Simulation summary

Calculations on the reaction O-H* + HfCp(NMe2)3 → O-Hf(NMe2)3* + CpH (HfCp(NMe2)3 = (cyclopentadienyl)tris(dimethylamido)hafnium) on hydroxylated m-ZrO2(-111) with 4.5 bridging OH/nm² (surface cell area 1.33 nm²) with ωB97M-V//r2SCAN+rVV10 (remark: not checked against measurements; other bonds change too) yield an adsorbed-product state energy with respect to the isolated reactants of -3.11 eV, a ΔE_r for non-interacting reactants going to non-interacting products of -2.48 eV and an energy required to desorb the gaseous product of 0.63 eV.